Calculated properties

PbHgSTe (Pmm2, #25) | LDA | average electron effective mass 0.31 m0
NaAsS2 (R-3m, #166) | PBEsol | average electron effective mass 0.22 m0
Cu2HgSiS4 (I-42m) | LDA | average electron effective mass 0.13 m0
Rb2PdCl4 (P4/mmm, #123) | AM05 (remark: doubtful) | average electron effective mass 1.71 m0
CaMgSi (F-43m, #216) | PBEsol | average electron effective mass 0.34 m0
SnPb4Se2Te3 (R3m) | AM05 (remark: doubtful) | average electron effective mass 0.12 m0
ZrPt2S2Se4 (C2/m, #12) | rVV10 (remark: doubtful) | average electron effective mass 0.60 m0
ordered Ga0.25Al0.75Sb0.25As0.75 (Pmm2, #25) | HSE06 | average electron effective mass 0.20 m0
ordered Cd0.5Zn0.5S0.75Se0.25 (Pm, #6) | r2SCAN+D4 | average electron effective mass 0.16 m0
AgScSe2 (I-42d, #122) | r²SCAN | average electron effective mass 1.05 m0
ordered HfS1.5Se0.5 (C2/m, #12) | rVV10 | average electron effective mass 0.45 m0
Cu2TlAlS4 (I-42m, #121) | HSE12s | average electron effective mass 0.21 m0
ordered PbS0.5Se0.25Te0.25 (I-42m, #121) | r²SCAN | average electron effective mass 0.41 m0
HgAl2SeTe3 (P1, #1) | vdW-DF-cx | average electron effective mass 0.15 m0
KAgCdS2 (P2/c) | mTASK | average electron effective mass 0.72 m0
ordered CsNa0.25Li0.75Se (I-42m, #121) | mBJ | average electron effective mass 0.73 m0
Cs3SO4Br (P-43m, #215) | MN15-L | average electron effective mass 0.59 m0
Mg2ZrO4 (Pbam) | r²SCAN | average electron effective mass 1.31 m0
ordered Ba0.8Ca0.2Te (I4/mmm, #139) | r2SCAN+SOC (remark: doubtful) | average electron effective mass 0.39 m0
HfThSi2O8 (I-4m2) | r²SCAN | average electron effective mass 1.85 m0
CdTa2O6 (C2/m, #12) | PBEsol | average electron effective mass 0.90 m0
Cu2ScAlO4 (R-3m, #166), superlattice, 1/1 stacking | PBEsol | average electron effective mass 0.60 m0
ordered MgSi1.5Ge0.5O5 (P-1, #2) | PBEsol | average electron effective mass 0.42 m0
ordered Rb0.2Cs0.2K0.6F (Cm, #8) | HSE06 | average electron effective mass 0.50 m0